We ran PBEsol on the (0001) surface of Pt2AgTe3 (space group P-3m1) (15.5 Å film) and found that its work function is 4.6 eV.
When the (100) surface of SrAu4ZnIn (space group I-4m2) (3.5 Å film) is calculated with PET-OMAD-S (machine-learned potential), the surface energy is 1.0 J/m2.
We ran MACE-MPA-0 (machine-learned potential) on C₅Ta₄Ti (space group Immm, No. 71) and found that its shear modulus (Hill average) is 218.4 GPa, its Young's modulus (Hill average) is 542.9 GPa, its Poisson's ratio (Hill average) is 0.243, its longitudinal speed of sound in a polycrystal is 7.146 km/s, its transverse speed of sound in a polycrystal is 4.164 km/s and its elastic Debye temperature is 619.0 K.
When Mg₅PtRh₄ (space group P4/mmm, No. 123) is calculated with PET-MAD-S 1.6 (machine-learned potential), the lowest optical phonon at the zone centre (negative if imaginary) is 61.82 cm⁻¹.
When the AsHf (001) surface (space group Cmcm, No. 63) (4.4 Å slab) is calculated with PBEsol, the electron affinity is 4.2 eV.
When GeNaP (space group P3m1, No. 156) is calculated with r2SCAN, the theoretical widest gap near the Fermi level is 0.891 eV and the theoretical gap between filled and empty levels is 0.891 eV.
We ran r²SCAN+rVV10 on the Pb₃S₂Se₄Sn₃ (10-10) surface (space group P-3m1, No. 164) (3.6 Å slab) and found that its electron affinity is 3.8 eV.
When a neutral O vacancy (site 9 of 10) in Li6CuB4O10 (space group P1) (42-atom cell) is calculated with r2SCAN (remark: doubtful: the moment doesn't fit the electron count, so bands are partly filled on this k-mesh), the theoretical widest gap near the Fermi level is 1.912 eV and the theoretical gap between filled and empty levels is 0.000 eV.
When Au₄CaPd₂ (space group I4/mmm, No. 139) is calculated with MACE-MPA-0 (machine-learned potential), the energy of formation is -0.4 eV/atom.
We ran r²SCAN+SOC on Sb at the P position (Sb(P)) (site 2 of 2) in PZr (space group R3m, No. 160) (1 of 14 replaced) and found that its density of states within about 0.4 eV of the Fermi level is 0.317 states/eV per atom.
We ran MACE-MPA-0+D3(BJ) (machine-learned potential) on a neutral O vacancy in Ba2OsInO6 (space group Fm-3m) (40-atom cell, from the pure elements) (remark: not the ground state) and found that its defect formation energy is 4.3 eV.
Experimentally, CuGe2P3 (phase not stated) has a Debye temperature of 429 K (from elastic constants). When CuGe₂P₃ (space group Imm2, No. 44) is calculated with PBEsol, the elastic Debye temperature is 425.3 K.
We ran r²SCAN+SOC on NbTi₈ (space group I4/mmm, No. 139) and found that its density of states within about 0.2 eV of the Fermi level is 1.513 states/eV per atom.
When a neutral O interstitial in Hf3Pd4Ge2Si2 (space group C2/m) (33-atom cell) is calculated with PBEsol, the density of states within about 0.4 eV of the Fermi level is 0.341 states/eV per atom.
When Bi substituting for Si (next to 3 Ge and 1 Sn) in Sn5Ge4Si3 (space group P3m1) (1 in 9) is calculated with HSE06 (remark: doubtful: the moment doesn't fit the electron count, so bands are partly filled on this k-mesh), the theoretical gap between filled and empty levels is 0.000 eV, the net spin moment of the cell is 0.500 μB and the largest spin moment on one atom is 0.047 μB.
When Sn at the Sb position (Sn(Sb)) in As₂BiSb (space group R3m, No. 160) (1 of 7 replaced) is calculated with PET-OMAD-S (machine-learned potential) (remark: doubtful: it includes the strain energy of another functional's geometry), the substitution energy is -0.2 eV.
We ran rev-vdW-DF2 on a neutral Te vacancy defect (v(Te)) (site 2 of 2) in ordered PtSSe₀.₆Te₀.₄ (space group P3m1, No. 156) (45-atom cell, chemical potentials of the pure elements) (remark: doubtful: it includes the strain energy of another functional's geometry) and found that its defect formation energy is 1.1 eV.
When a neutral K vacancy defect (v(K)) in BaCoH₆K (space group F-43m, No. 216) (36-atom cell, chemical potentials of the pure elements) is calculated with HSE06 (remark: doubtful: it includes the strain energy of another functional's geometry), the defect formation energy is 3.4 eV.
When As at the P position (As(P)) (8-fold site) in P₂Sc₃ (space group Pnma, No. 62) (12.5% As doping) is calculated with r²SCAN+D3(BJ)+SOC, the density of states within about 0.4 eV of the Fermi level is 0.683 states/eV per atom.
When the CoSi₄Ti (11-20) surface (space group R-3m, No. 166) (7.2 Å slab) is calculated with PBEsol, the surface energy is 1.9 J/m2.
We ran PBEsol on SrZnO2 (space group P3121) and found that its elastic Debye temperature is 331.8 K.
When the Cl₂F₄Rb₂W (010) surface (space group C2/m, No. 12) (12.3 Å slab) is calculated with MS-PBEl, the density of states within about 0.2 eV of the Fermi level is 1.144 states/eV per atom.
When CoTaTi₂ (space group P4/mmm, No. 123) is calculated with MACE-MPA-0 (machine-learned potential), the volume is 15 Å³/atom.
When the Ga₂Rh₂Sr (100) surface (space group I4/mmm, No. 139) (4.3 Å slab) is calculated with SOGGA, the work function is 3.8 eV.
When ordered Zn₀.₅Cd₁.₅TaN₃ (space group C2/m, No. 12) is calculated with PBEsol, the volume is 12 Å³/atom.
When Ga substituting for Sn in SnGe11 (space group C222) (1 in 4) is calculated with PBEsol, the density of states within about 0.4 eV of the Fermi level is 0.110 states/eV per atom.
When Br substituting for O (site 2 of 3) in Ruddlesden–Popper Sr3V2O7 (space group I4/mmm) (1 in 28) is calculated with HSE06 (remark: doubtful: the cells may be in different spin or electronic states, so their differences needn't come from the stated change), the density of states within about 0.4 eV of the Fermi level is 0.001 states/eV per atom.
We ran HSE06+D3(BJ) on Br substituting for Te in WMo3Se6Te2 (space group Pmm2) (1 in 4) and found that its theoretical widest gap near the Fermi level is 1.063 eV and its theoretical gap between filled and empty levels is 0.000 eV.
We ran HSE06 on Ni₄Pd (space group I4/mmm, No. 139) and found that its density of states within about 0.2 eV of the Fermi level is 0.381 states/eV per atom, its spin polarisation near the Fermi level is -41.28 % and its largest spin moment on one atom is 1.111 μB.
We ran PBEsol on Ni substituting for Ga in Ga2Se2Te (space group I41md) (1 in 16) and found that its net spin moment of the cell is 1 μB and its largest spin moment on one atom is 0.524 μB.
When Fe substituting for Nb in A15 Nb3Ge (space group Pm-3n) (1 in 24) is calculated with r2SCAN, the lattice constant a is 5.120 Å, the mean distance from the doped site to its 14 nearest neighbours is 2.949 Å and the change in volume per atom is -1.536 %.
We ran r2SCAN on Co substituting for Pt in Fe5Pt2PdNi2 (space group P4/mmm) (12.5% Co) and found that its density of states within about 0.4 eV of the Fermi level is 0.696 states/eV per atom, its spin polarisation near the Fermi level is -59.88 %, its net spin moment of the cell is 72.42 μB and its largest spin moment on one atom is 3.186 μB.